Crystal & Symmetry & Method & Maximum longitudinal piezoelectric strain coefficient [pC/N] & Piezoelectric coefficient e33 along the direction of its maximum [C/m²] & Maximum e31,f [C/m²] & Hydrostatic charge constant (dh) [pC/N] & Maximum shear piezoelectric coefficient [pC/N] \\
\hline
NiCoV4O12 & C2 & r²SCAN+U & 0.9 & 0.08 & 0.10 & 0.5 & 1.7 \\
Li1 O6 V3 & R3, no. 146 & r²SCAN+U & 8.0 & 1.73 & 1.41 & 2.07 & 13.7 \\